Simulation summary

compound & system & method & remark & result \\
\hline
wurtzite ZnS doped with 33.3% Ca on the cation sites & stress-free, one quasi-random Zn32Ca16S48 cell & DFT (PBEsol) & not checked against measurements & static permittivity perpendicular to c (at fixed strain) 10.58; static permittivity along c (at fixed strain) 11.35; optical permittivity perpendicular to c 5.44; optical permittivity along c 5.57 \\
wurtzite ZnS doped with 4.17% Ca on the cation sites & stress-free, one quasi-random Zn46Ca2S48 cell & r2SCAN+rVV10 & not checked against measurements & static permittivity perpendicular to c (at fixed strain) 8.19; static permittivity along c (at fixed strain) 8.73; optical permittivity perpendicular to c 5.33; optical permittivity along c 5.44 \\
wurtzite ZnS with Cd on 50% of the cation sites & stress-free, one quasi-random Zn24Cd24S48 cell & DFT (PBEsol) & not checked against measurements & static permittivity perpendicular to c (at fixed strain) 9.21; static permittivity along c (at fixed strain) 9.78; optical permittivity perpendicular to c 6.14; optical permittivity along c 6.26 \\
wurtzite ZnS with Ca on 8.33% of the cation sites & stress-free, one quasi-random Zn44Ca4S48 cell & DFT (LDA) & not checked against measurements & static permittivity perpendicular to c (at fixed strain) 8.57; static permittivity along c (at fixed strain) 9.52; optical permittivity perpendicular to c 5.96; optical permittivity along c 6.08 \\
wurtzite GaN doped with 33.3% Lu on the cation sites & (0001) film at +2% biaxial strain, one quasi-random Ga32Lu16N48 cell & DFT (LDA) & not checked against measurements & static permittivity perpendicular to c (at fixed strain) 11.22; static permittivity along c (at fixed strain) 14.86 \\
wurtzite ZnO doped with 8.33% Be on the cation sites & (0001) film at +3% biaxial strain, one quasi-random Zn44Be4O48 cell & r2SCAN+rVV10 & not checked against measurements & static permittivity perpendicular to c (at fixed strain) 9.34; static permittivity along c (at fixed strain) 10.33 \\